Crystal & Symmetry & Theory & Result \\
\hline
CaCdSbI & R-3m, No. 166 & r2SCAN+rVV10 & electron density of states mass 0.39 m_e; effective density of conduction states at 300 K 6.2e+18 per cm³; distance to the next conduction band 0.92 eV; hole mass 0.66 m_e; hole density of states mass 1.6 m_e; effective density of valence states at 300 K 5e+19 per cm³ \\
NbVO4 & P21/c & r2SCAN+U & electron density of states mass 5.3 m_e; effective density of conduction states at 300 K 3e+20 per cm³; distance to the next conduction band of its spin 0.00 eV; distance to the conduction bottom of the other spin 0.50 eV; hole mass 16 m_e; hole density of states mass 14 m_e \\
C3BiH9 & P-1, No. 2 & r2SCAN+rVV10 & electron density of states mass 0.94 m_e; effective density of conduction states at 300 K 2.3e+19 per cm³; distance to the next conduction band 0.12 eV; hole mass 2.4 m_e; hole density of states mass 3.7 m_e; effective density of valence states at 300 K 1.8e+20 per cm³ \\
La3(TeO6)(BO3) & P6_3, No. 173 & r2SCAN & electron density of states mass 1.3 m_e; effective density of conduction states at 300 K 3.7e+19 per cm³; distance to the next conduction band 0.09 eV; hole mass 17 m_e; hole density of states mass 15 m_e; effective density of valence states at 300 K 1.5e+21 per cm³ \\
Na4Cd3(CO3)4(OH)2 & P21/c & r2SCAN+rVV10 & electron density of states mass 0.67 m_e; effective density of conduction states at 300 K 1.4e+19 per cm³; distance to the next conduction band 0.27 eV; hole mass 3.9 m_e; hole density of states mass 3.4 m_e; effective density of valence states at 300 K 1.6e+20 per cm³ \\
CaLaCuSeS2 & Cmcm, No. 63 & r2SCAN & electron density of states mass 1.2 m_e; effective density of conduction states at 300 K 3.2e+19 per cm³; distance to the next conduction band 0.26 eV; hole mass 1.6 m_e; hole density of states mass 4.0 m_e; effective density of valence states at 300 K 2e+20 per cm³ \\
cesium praseodymium samarium telluride (Cs3Pr2SmTe6) & C2/m, No. 12 & r2SCAN+rVV10 & electron density of states mass 1.2 m_e; effective density of conduction states at 300 K 3.4e+19 per cm³; distance to the next conduction band 0.29 eV; hole mass 0.58 m_e; hole density of states mass 1.1 m_e; effective density of valence states at 300 K 2.9e+19 per cm³ \\
C38H34N6O2 & P-1, No. 2 & r2SCAN+rVV10 & electron density of states mass 5.3 m_e; effective density of conduction states at 300 K 3e+20 per cm³; distance to the next conduction band 1.27 eV; hole mass 2.1 m_e; hole density of states mass 5.0 m_e; effective density of valence states at 300 K 2.8e+20 per cm³ \\
Na3Mn2PaTe6 & C2/m & r2SCAN+rVV10 & electron density of states mass 23 m_e; effective density of conduction states at 300 K 2.7e+21 per cm³; distance to the next conduction band of its spin 0.08 eV; hole mass 1.2 m_e; hole density of states mass 1.5 m_e; effective density of valence states at 300 K 4.7e+19 per cm³ \\
magnesium scandium gallium chloride (MgScGaCl6) & P-31c, No. 163 & r2SCAN+rVV10 & electron density of states mass 5.3 m_e; effective density of conduction states at 300 K 3.1e+20 per cm³; distance to the next conduction band 0.00 eV; hole mass 0.88 m_e; hole density of states mass 0.86 m_e; effective density of valence states at 300 K 2e+19 per cm³ \\
C22H28CoN2O10 & P-1, No. 2 & r2SCAN+rVV10 & electron density of states mass 8.0 m_e; effective density of conduction states at 300 K 5.7e+20 per cm³; distance to the next conduction band of its spin 0.21 eV; distance to the conduction bottom of the other spin 0.00 eV; hole mass 37 m_e; hole density of states mass 8.3 m_e \\
C4H4BrN2O3Rb & P2_1/c, No. 14 & r2SCAN+rVV10 & electron density of states mass 9.6 m_e; effective density of conduction states at 300 K 7.4e+20 per cm³; distance to the next conduction band 0.00 eV; hole mass 18 m_e; hole density of states mass 9.6 m_e; effective density of valence states at 300 K 7.5e+20 per cm³ \\
calcium manganese iron fluoride (CaMnFeF6) & P4_2nm, No. 102 & r2SCAN+U & electron density of states mass 0.35 m_e; effective density of conduction states at 300 K 5.3e+18 per cm³; distance to the next conduction band of its spin 0.35 eV; distance to the conduction bottom of the other spin 0.15 eV; hole mass 20 m_e; hole density of states mass 9.4 m_e \\
Ba2MnSe3 & Cmcm & r2SCAN+rVV10 & electron density of states mass 0.58 m_e; effective density of conduction states at 300 K 1.1e+19 per cm³; distance to the next conduction band of its spin 0.33 eV; hole mass 3.8 m_e; hole density of states mass 5.6 m_e; effective density of valence states at 300 K 3.3e+20 per cm³ \\
K2NaTlP2 & Ibam & r2SCAN+rVV10 & electron density of states mass 1.1 m_e; effective density of conduction states at 300 K 3.1e+19 per cm³; distance to the next conduction band 0.13 eV; hole mass 1.1 m_e; hole density of states mass 2.2 m_e; effective density of valence states at 300 K 8.1e+19 per cm³ \\
Li2TlI2Br & P-4m2, No. 115 & r2SCAN+rVV10 & electron density of states mass 0.50 m_e; effective density of conduction states at 300 K 8.9e+18 per cm³; distance to the next conduction band 0.21 eV; hole mass 1.2 m_e; hole density of states mass 5.6 m_e; effective density of valence states at 300 K 3.3e+20 per cm³ \\